First-principles data

| Formula | Space group | Theory | Result |
|---|---|---|---|
| Ca2MoO6Ti | P-1 | r2SCAN+U shifted to the HSE06 gap | direct absorption at 589 nm 7.5 per μm |
| ClCuF4 | P2/c | r2SCAN+rVV10 shifted to the HSE06 gap | direct absorption at 589 nm 12 per μm |
| Ag3CuCl8 | C2/m | r2SCAN+rVV10 shifted to the HSE06 gap | direct absorption at 589 nm 29 per μm |
| Cl2PtS2 | C2/m | r2SCAN+rVV10 shifted to the HSE06 gap | direct absorption at 589 nm 20 per μm |
| Br4Cs2I2Pd | I4/mmm | r2SCAN+rVV10 shifted to the HSE06 gap | direct absorption at 589 nm 34 per μm; efficiency of an ideal solar cell 0.5 μm thick by direct absorption 23.4 % |
| NaNpSSe | R3m | r2SCAN+rVV10 shifted to the HSE06 gap | direct absorption at 589 nm 8.1 per μm |
| NbMo2O6 | P42nm | r2SCAN+U shifted to the HSE06 gap | direct absorption at 589 nm 7.7 per μm |
| AgCl4Se | C2/c | r2SCAN+rVV10 shifted to the HSE06 gap | direct absorption at 589 nm 29 per μm |
| CsK3Sb2Zn | P63/mmc | r2SCAN+rVV10 shifted to the HSE06 gap | direct absorption at 589 nm 4.8 per μm |
| Br5Cu2Li2 | P-1 | r2SCAN+rVV10 shifted to the HSE06 gap | direct absorption at 589 nm 9.8 per μm |
| CrP4O12 | C2/c | r2SCAN+U shifted to the HSE06 gap | direct absorption at 589 nm 4.3 per μm |
| CaMn2O6 | C2/m | r2SCAN+U shifted to the HSE06 gap | direct absorption at 589 nm 15 per μm |